Relaxed structures from a DFT study of the gas-phase ligand exchange WH(O)2Cl + SiH4 → WH2(O)2 + SiH3Cl

They can include metastable forms and fragments. Learned potentials proposed many of the starting structures.

The products' complex (1 Cl, 5 H, 2 O, 1 Si and 1 W atoms, singlet), relaxed in ωB97X-D3(BJ):
10
pbc="F F F"
W 1.553 0.325 0.739
Cl -1.119 0.19 1.049
H 1.057 0.77 2.335
O 2.976 -0.535 1.079
O 1.924 1.779 -0.048
Si -1.71 -0.38 -0.891
H -1.324 -1.792 -1.061
H 0.867 -0.693 -0.488
H -3.178 -0.204 -0.885
H -1.045 0.539 -1.83
